1. Mn$_{2}$Ni$_{2}$SiSb in I$\bar{4}$2d, no. 122: r²SCAN cell volume per atom 15.3 Å^3/atom
2. LiGaTe$_{2}$ in I$\bar{4}$2d, no. 122: r²SCANh cell volume per atom 30.7 Å^3/atom
3. SrNiAg in P2$_{1}$/m, no. 11: r²SCAN cell volume per atom 24.0 Å^3/atom
4. Ba$_{2}$BiCoO$_{6}$ in I4/mmm, no. 139: r²SCAN cell volume per atom 14.1 Å^3/atom
5. BaYZrPdAu in Cmcm, no. 63: r²SCAN cell volume per atom 29.1 Å^3/atom
6. ordered Sc$_{0.8}$Al$_{0.2}$N in Cmc2$_{1}$, no. 36: r²SCAN cell volume per atom 11.2 Å^3/atom
7. MnSnS2 in Pmn21: r²SCAN+rVV10 cell volume per atom 23.0 Å^3/atom
8. PdInF$_{5}$ in C222$_{1}$, no. 20: r²SCAN cell volume per atom 14.1 Å^3/atom
9. K2Ba2SCl4 in P4/nmm: r²SCAN cell volume per atom 31.6 Å^3/atom
10. La$_{2}$YCuO$_{5}$ in C2/m, no. 12: r²SCAN cell volume per atom 16.9 Å^3/atom
11. K2SiC23N(PF6)F6 in P1: r²SCAN+rVV10 cell volume per atom 11.7 Å^3/atom
12. Ge$_{3}$MoO$_{6}$ in R$\bar{3}$, no. 148: r²SCAN+U cell volume per atom 15.4 Å^3/atom
13. NaMn$_{6}$O$_{8}$(PO$_{4}$) in I4$_{1}$/acd, no. 142: HSE cell volume per atom 10.4 Å^3/atom
14. MgFeInO4 in R3m: r²SCAN+U cell volume per atom 11.8 Å^3/atom
15. MgNiBO4 in Pnma: HSE cell volume per atom 8.8 Å^3/atom
16. V$_{2}$Pd$_{4}$Cu in Immm, no. 71: r²SCAN cell volume per atom 14.1 Å^3/atom